First-principles data

Calculations on BaLi2O2 (I4_1/amd) with rigid-ion Morse (force field) yield a volume of 16 A^3/atom.
With r²SCAN, we obtain for In2SeS (P4/mmm) (superlattice period 3 + 3) a volume of 24 A^3/atom.
With PBEsol, we obtain for LaV2Si2C (P4/mmm) a volume of 15 A^3/atom.
Calculations on Hf2RuRh (P4/mmm) (superlattice period 1 + 1) with PET-OMat-S (machine-learned potential) yield a volume of 17 A^3/atom.